First-principles data

Q: What does HISS give for a Si dangling bond (backed by three O) with added H near the interface of SiO2 on Si0.75Ge0.25(110) strained to Si (4.3 Å into the amorphous SiO2 from interface 2) (remark: one site in one model; a lower structure may be missing; the same calculation in HSE06 missed its lab check)?
A: The ΔE(passivation) with H2 molecules as the source or sink of atoms, for εF at midgap in Si0.75Ge0.25 (negative values exothermic) is -1.85 eV.

Task: estimate the LAK on r²SCAN geometries result for an O atom (bonded to 4 Zn at 1.94 to 2.32 Å) in a-In-Zn-O (cation ratio In:Zn = 1:3) (defect-free, quenched sample 4) (remark: such values missed their lab check; a learned potential made the glass).
Answer: C_Q(¹⁷O) -2.09 MHz

Q: What does r²SCAN on r²SCAN+rVV10 geometries give for the reaction B-C + H2O → B-OH + H-C of one molecule with one B-C bond in a-SiBCN (8 at.% H, Si28B24N54C8H10 supercell) (at one 1.61 Å bond picked as typical, with the attacked B bonded to 2 N and 1 C, and the leaving C to 1 B and 3 Si at angles of 102°, 110° and 132° to the bond) (remark: not checked against measurements; the glass is a bond-switching model; this glass's gap and easiest reactions may be those of defects)?
A: The initial-state energy (molecule next to the bond) referenced to the free gas and the bare glass is -0.48 eV.

Task: estimate the DD-PBE0 result for an interstitial O2 molecule in amorphous In-Zn oxide (In:Zn = 5:1) (mean over sites beside voids) (remark: a learned potential made the glass; not checked against measurements, and a related check on crystals missed).
Answer: effective correlation energy U 0.45 eV

Task: estimate the PBEsol on r²SCAN geometries result for W migration by the vacancy mechanism in Ti2CN (I41/amd) (an ordered alloy, on Ti's site, paired with a vacancy of Ti) (remark: not checked against measurements; activation energies built on it missed their lab check).
Answer: activation energy for migration in the [100] direction 4.96 eV, upper limit on the migration energy for diffusion in all three dimensions 5.63 eV and highest saddle-point energy for solute jumps, relative to the most stable solute–vacancy pair 4.96 eV

Q: What does HSE06 hybrid DFT give for Pca2₁ HfO2 with 12.5% Eu on cation sites, compensated by vacancies on 3.12% of O sites (stress-free, one quasi-random Hf28Eu4O62 cell, single domain, axis 1 the long one and 3 along the polarization as counted from fluorite) (remark: not checked against measurements)?
A: The e33 piezoelectric coefficient is -0.78 C/m², the e31 piezoelectric coefficient is -0.76 C/m², the e32 piezoelectric coefficient is -1.05 C/m², the e15 piezoelectric coefficient is 0.03 C/m² and the e24 piezoelectric coefficient is 0.56 C/m².

Task: estimate the RPBE//rev-vdW-DF2 result for cyclo[C(CHCH)CHCHCHCH] adsorbed on Mo(110) (remark: the same calculation in rev-vdW-DF2 missed its lab check).
Answer: formation energy relative to CH4(g) and H2(g) 7.40 eV

Q: What does ωB97M-V//r²SCAN+rVV10 give for the reaction O-H* + SiH3(NSi2H6) → O-SiH3* + disilazane (first ligand exchange) on amorphous SiO2 with 4.1 OH/nm² (1.45 nm² cell) (remark: not checked against measurements; one patch of a glass that a learned potential made)?
A: The E_ads before reaction (negative = bound) is -0.73 eV, the reaction energy with both reactants and products at infinite separation is -0.49 eV, the overall reaction energy at the best site found, separated reactants to separated products is -0.59 eV, the reaction energy to the adsorbed product state, referenced to the separated reactants, before desorption is -1.10 eV and the E_des of the gaseous product is 0.61 eV.

Task: estimate the r²SCAN+rVV10 result for β-phase Si3N4(0001) with 6.0 NH2 and 6.0 NH per square nanometre and RuO4 adsorbed on it (coverage 0.67 per nm², intact) (remark: the gap nearly closes, so it's sensitive to the cell and method).
Answer: deformation energy of the surface 0.04 eV, distortion energy of the adsorbate, E_dist,ads 0.02 eV, interaction energy between the distorted adsorbate and distorted surface -0.71 eV, adsorption energy contribution from nonlocal vdW correlation -0.24 eV, adsorption-induced change in zero-point energy -0.01 eV and ω_max of the adsorbate (harmonic) 963 cm⁻¹

Task: estimate the r²SCAN-D4//PBE0-D3(BJ) result for the gas-phase reaction InH2(OMe) → InH3 + HCHO (remark: not checked against measurements).
Answer: reaction enthalpy at 298 K 131.8 kJ mol⁻¹

Q: What does B2GP-PLYP-D3(BJ)//ωB97X-D3(BJ) give for the gas-phase dissociative ionization e⁻ + AuCl(CNMe) → AuCl + CNMe⁺ + 2 e⁻ (CNMe: methyl isocyanide) (remark: not checked against measurements)?
A: The thermodynamic energy threshold E_thr at 0 K is 14.24 eV.

Q: What does r²SCAN with semicore states give for an O atom (bonded to 1 In, 1 Ga and 1 Zn at 1.84 to 2.09 Å) in a-InGaZnO4 cooled at a rate of 270 × 10¹² K/s (defect-free, quenched sample 5) (remark: such values missed their lab check; a learned potential made the glass)?
A: The C_Q(¹⁷O) is 3.95 MHz.

Task: estimate the RPBE//rev-vdW-DF2 result for the surface reaction SiCl2(CH3)2_ads → SiCl2CH3_ads + CH3_ads over Ru(0001) (remark: the path may rise further; only an estimate, as no saddle converged; further bonds break past the saddle; the reactant is unbound in this method, so this means little).
Answer: forward barrier Ea,fwd, referenced to the adsorbed reactant 0.38 eV

Q: What does LAK on r²SCAN geometries give for heavily Sn-doped 4H-SiC (P6_3mc) with 2.78% substitution on the C sublattice (1.3×10²¹ cm⁻³) (periodic array of neutral dopants, site beside 4 Si (hexagonal), at the undoped r2SCAN lattice, site symmetry 3m, no spin-orbit coupling) (remark: not checked against measurements; another form is close in energy, and other methods may prefer it)?
A: The energy shift of the bottom of the conduction band on doping, with the cores of the host atoms lined up is -0.112 eV, the conduction-band-edge spectral weight after doping is 91 % and the Sn-projected weight of the conduction-band edge is 5.5 %.

Task: estimate the r²SCAN on r²SCAN+rVV10 geometries result for a surface O atom (bonded to 2 Al, and to W of the adsorbate; 0.6 Å above the adsorbate-free surface's top heavy atom) beside intact adsorbed WF6 on bare, unpassivated (0001) surface of the α polymorph of Al2O3 (coverage 0.73 per nm²) (remark: partly dissociated, with a bond stretched by over 18%; at best metastable, as a reacted form is lower; a bond of the surface opens).
Answer: initial-state Bader charge of O (no core hole) -1.27 e

Q: What does LDA + Kubo-Greenwood on PBEsol geometries give for randomly placed Si atoms on Ti sites in Ti5Si3 (P63/mcm) (6.2 per 100 lattice sites, or 10% of the Ti sites, atoms at rest, averaged over directions) (remark: not checked against measurements; may be somewhat high, as the method gives the perfect crystal a resistivity too; the host has few or slow carriers, so it may be off severalfold)?
A: The residual resistivity ρ0 is 178 μΩ·cm and the ρ_res/c (c = defect concentration) is 28 μΩ cm per % of sites.

Task: estimate the r²SCAN-D4//PBE0-D3(BJ) result for the gas-phase reaction Ti(NMe2)3(OiPr) → Ti(NMe2)3(OH) + propene (remark: not checked against measurements).
Answer: reaction enthalpy at 298 K 75.7 kJ mol⁻¹

Task: estimate the r²SCAN+rVV10 result for PH3 adsorbed on bare bixbyite Y2O3(111) (coverage 0.52 per nm², intact).
Answer: min. d(P–Y), adsorbate P to surface Y 3.08 Å and largest change in P-H bond length on adsorption -0.011 Å

Task: estimate the DD-PBE0 result for a-In-Ga-Zn-O (In:Ga:Zn = 1:2:1) containing an O_i defect (at a site where it rests at charge 0 as a peroxide ion, with O bonded to Ga at 1.93 Å, Zn at 2.11 Å, and O bonded to Ga at 1.93 Å, In at 2.23 Å) (remark: a learned potential made the glass; not checked against measurements, and a related check on crystals missed; a single hole may be bound too weakly; one site in one model).
Answer: Ec − ε(−/0) 1.46 eV, Ec − ε(2−/−) 1.73 eV, ε(−/0) − Ev 2.35 eV and ε(2−/−) − Ev 2.08 eV

Task: estimate the vdW-DF2 result for Me2S adsorbed on bare Cu(111) (coverage 1.14 per nm², intact) (remark: the same calculation in r2SCAN+rVV10 missed its lab check).
Answer: adsorption energy E_ads (negative = exothermic) -0.60 eV

Q: What does ωB97M-V/SMD//B3LYP-D4 with 12 explicit outer waters give for aqueous [Cu(H2O)4]⁺ (tetrahedral, singlet)?
A: The average combined charge of the outer solvating waters in the intrinsic atomic orbital scheme is 0.32 e.

Q: What does LDA on r²SCAN geometries give for the APB on (110) in NiGa (#221) (with a shift of 1/2[1-11], after sliding sideways from the ideal structure) (remark: the same calculation in r2SCAN missed its lab check)?
A: The fault energy per unit area is 189 mJ/m².

Q: What does r2SCAN meta-GGA give for GaN (gallium nitride) (#186) (wurtzite structure, in tension along [2-1-10], other stresses relaxed)?
A: The elastic strain energy per atom under a tensile strain of 27.5% is 477.0 meV atom⁻¹.

Q: What does HSE06 + transition-state theory with a kT/h prefactor give for a Si dangling bond (backed by three Si) near the interface of Al2O3 on Si(001) (0.9 Å into the Si from interface 1, the upper (001) face of Si against Al2O3, total charge 0, reaction: Si-H → bare Si + H in a nearby bond) (remark: one path at one site in one model; the atom ends bonded to another, not bare; the products have a lower arrangement; this method missed its lab check)?
A: The common logarithm of the zero-point-corrected back-reaction rate in s⁻¹ at 125 °C is 7.4 and the common logarithm of the zero-point-corrected back-reaction rate in s⁻¹ at 400 °C is 9.9.

Q: What does r2SCAN meta-GGA give for substitutional iridium in c-silicon (neutral, 1 unpaired electron) (remark: rough, as its electronic state depends on the k-points)?
A: The Ir off-centering distance d_off is 0.09 Å.

Q: What does ωB97M-V//ωB97X-D3(BJ) give for gaseous SrCp2 (name: bis(cyclopentadienyl)strontium)?
A: The cation relaxation energy (E_relaxed − E_neutral geometry) is -0.52 eV.

Task: estimate the r2SCAN meta-GGA result for Nb_Ir at the ISF on the (111) plane in Ir (iridium) (#225).
Answer: Bader charge of Nb at the site nearest the fault plane 1.62 e, shortest interatomic distance from Nb at the site adjacent to the fault plane (closest site) 2.711 Å, QTAIM charge of Nb at a site remote from the fault 1.63 e, shortest interatomic distance to Nb at a site far from the fault 2.713 Å and relaxation volume far from the fault 2.8 Å3

Task: estimate the ωB97M-V//ωB97X-D3(BJ) result for vapor-phase ZrF2(OH)2 splitting into neutral ZrF2(OH) and OH fragments (remark: not checked against measurements).
Answer: D_0 5.48 eV

Q: What does r2SCAN meta-GGA give for W_Ga + H near the interface of amorphous Al2O3 on amorphous InGaZnO4 (0.5 Å into the amorphous InGaZnO4 from interface 1) (remark: one site in one model; one charge is only metastable; the passivant doesn't stay bonded at the defect; includes a wider rearrangement of the stack; the same calculation in HSE06 missed its lab check)?
A: The thermodynamic transition level ε(+4/+3) relative to the valence band maximum of amorphous InGaZnO4 is 3.01 eV.

Q: What does r2SCAN meta-GGA give for an unsupported (110) film with a thickness of 1.3 nm, made of Al3Sc (scandium trialuminide) (#221) (9 atomic layers, both faces Al-terminated)?
A: The relaxed interlayer spacing d_1,2 (layers numbered from the top) is 1.294 Å, the relaxed interlayer spacing d_2,3 (layers numbered from the top) is 1.518 Å and the relaxed interlayer spacing d_3,4 (layers numbered from the top) is 1.461 Å.

Task: estimate the r²SCAN+rVV10 result for polar orthorhombic ZrO2 with Ce substituting for 6.25% of the cations ((001) film at +3% biaxial strain, one quasi-random Zr30Ce2O64 cell) (remark: not checked against measurements).
Answer: unit-cell edge length a 5.447 Å, b 5.240 Å and cell parameter c 5.026 Å

Q: What does PBEsol (partly with r²SCAN force constants) + T-matrix and Boltzmann transport give for an interstitial tantalum atom in wurtzite aluminum nitride (#186) (charge +5, no free-carrier scattering, averaged over directions) (remark: the same calculation in r2SCAN missed its lab check on dopants that give free carriers; the defect's scattering is probably a little low)?
A: The κL at 300 K with 1 × 10¹⁷ defects/cm³ is 310 W/m·K, the κL at 300 K with 1 × 10¹⁸ defects/cm³ is 288 W/m·K, the κ_lat(300 K) at a defect concentration of 1×10¹⁹ cm⁻³ is 193 W/m·K and the κph (T = 300 K, N_def = 1 × 10²⁰ cm⁻³) is 64.1 W/m·K.